formula; symmetry; case; functional; remark; result
zinc blende SiGe; -; complex formed by substitutional arsenic on the silicon site and the hydrogen interstitial (As_Si–H_i), chemically ordered alloy; HSE06; As_Si–H_i can rearrange into a lower defect; "metastable (+2/+1) defect level above the top of the valence band 0.40 eV; metastable (+2/+1) defect level below the bottom of the conduction band 0.70 eV"
TiOS; P21/m; -; HSE06; -; theoretical Eg (monolayer) 1.59 eV
wurtzite AlN; -; complex formed by substitutional silicon on the aluminum site and substitutional silicon on the aluminum site (Si_Al–Si_Al); r2SCAN; -; lowest calculated energy vs. the NN pair (charge +2, separation 4.37 Å) -0.26 eV
InGaZnO4; P2/m; N on O's site next to Zn on Ga's site, an ordered alloy; HSE06; the host may rearrange around N_O–Zn_Ga(+2); net spin magnetic moment ms at defect charge +2 2 μ_B
In4AsP3; P-43m; (110) surface, ending in In2P2 over In2AsP, from the bulk band edges; r2SCAN+rVV10; -; ionization potential (IP) 5.32 eV
Li8TaNb7O24; R3, rhombohedral; tantalum-site vacancy (V_Ta); HSE06; further charges may be stable; "(+3/0) defect level above the top of the valence band 1.50 eV; (+3/0) defect level below the bottom of the conduction band 3.63 eV; (0/-5) defect level above the top of the valence band 2.47 eV; (0/-5) defect level below the bottom of the conduction band 2.66 eV"
Mn3PSe8; R-3m, rhombohedral; -; r2SCAN+rVV10; -; "E_vac − E_CBM (monolayer) 5.31 eV; net magnetisation M of the isolated layer 8.01 μB per formula unit; monolayer thickness t (top to bottom atomic plane) 2.81 Å; layer strain upon isolation from the bulk -0.3 %; basal spacing of the crystal 5.96 Å; closest atomic contact between neighboring layers 3.78 Å"
AgZn3InS5; P1, triclinic; zinc-on-indium antisite (Zn_In), 1a position with (x, y, z) = (0.5, 0.74, 0.2); r2SCAN with HSE06 band edges; further charges may be stable; "(0/-1) defect level above the top of the valence band 0.35 eV; (0/-1) defect level below the bottom of the conduction band 2.05 eV"